Computed values

Calculations on an O atom (bonded to 2 In and 1 Ga; 2.95 Å from the defect) at interstitial H (charge -1; as a hydroxyl; nearest metals Ga at 2.4 Å, Zn at 2.7 Å, In at 2.7 Å, Ga at 2.9 Å and Ga at 3.0 Å) in glassy InGaZnO4 with HSE06 on r2SCAN geometries (remark: such values missed their lab check; a learned potential made the glass; metals trap two of the electrons, and in HSE06 such forms are almost never as stable as charge +1; includes a lasting rearrangement of the glass) yield a quadrupole coupling C_Q of ¹⁷O of 5.10 MHz.